First-principles data

tetragonal HfNi₂Si₂ (100) surface in I4/mmm, #139, 5.6 Å thick film
functional: revPBE
DOS within ~0.2 eV of EF: 0.769 states/eV per atom

rhombohedral Bi in R-3m, (0001) surface, 7.8 Å film
functional: revPBE
DOS within ~0.2 eV of EF: 0.108 states/eV per atom

rhombohedral ReRu (10-10) surface in R-3m, #166, 6.3 Å thick film
functional: GGA-PBEsol
DOS within ~0.2 eV of EF: 1.003 states/eV per atom

B2 RuAl in Pm-3m, (110) surface, 8.5 Å film
functional: GGA-PBEsol
DOS within ~0.2 eV of EF: 0.887 states/eV per atom

monoclinic Fe₄Ni₃ (110) surface in C2/m, #12, 3.9 Å thick film
functional: RPBE
DOS within ~0.2 eV of EF: 1.051 states/eV per atom
spin polarization near the Fermi level: -67.18 %
largest local magnetic moment (spin contribution): 2.937 μB

BaCoFeAs2 in I-4m2
functional: BLYP
DOS within ~0.2 eV of EF: 0.535 states/eV per atom

copper, thin (111)-oriented layer, about 8 Å thick, with aluminum in place of the outermost copper
functional: r2SCAN meta-GGA
DOS within ~0.2 eV of EF: 0.292 states/eV per atom

orthorhombic Ta₂CrSi₆ (001) surface in C222, #21, 12.9 Å thick film
functional: GGA-PBEsol
remark: doubtful
DOS within ~0.2 eV of EF: 0.607 states/eV per atom

orthorhombic Ti₂HgSn (110) surface in Pmmm, #47, 4.8 Å thick film
functional: r2SCAN meta-GGA
DOS within ~0.2 eV of EF: 1.094 states/eV per atom

tetragonal indium bismuthide (100) surface in P4/nmm, #129, 9.7 Å thick film
functional: GGA-PBE
remark: doubtful
DOS within ~0.2 eV of EF: 0.366 states/eV per atom

monoclinic Pt₃Au in C2/c, #15
functional: GGA-PBE
DOS within ~0.2 eV of EF: 1.323 states/eV per atom

Au₃Ag₂, thin (001)-oriented layer, slab thickness ca. 7 Å, Miller indices {110} in the underlying cubic lattice, Cu substitution at the outermost Ag positions
functional: GGA-PBE
DOS within ~0.2 eV of EF: 0.307 states/eV per atom

MoNiSi, thin (110)-oriented layer, thickness ≈ 10 Å, indices referred to the ordered cell, Cr substituted for the outermost Mo
functional: r2SCAN meta-GGA
DOS within ~0.2 eV of EF: 0.760 states/eV per atom
spin polarization near the Fermi level: 53.48 %
largest local magnetic moment (spin contribution): 3.484 μB

cobalt, thin (110)-oriented layer, around 8 Å in thickness
functional: PBE+rVV10L
DOS within ~0.2 eV of EF: 1.127 states/eV per atom
spin polarization near the Fermi level: -74.48 %
largest local magnetic moment (spin contribution): 1.830 μB

orthorhombic BeNi₃Al₂ (010) surface in Cmmm, #65, 12.0 Å thick film
functional: GGA-PBE
DOS within ~0.2 eV of EF: 0.499 states/eV per atom

Cu3Au-type Ni₃In (111) surface, 4.3 Å thick film
functional: RPBE
DOS within ~0.2 eV of EF: 1.314 states/eV per atom
spin polarization near the Fermi level: -66.70 %
largest local magnetic moment (spin contribution): 0.440 μB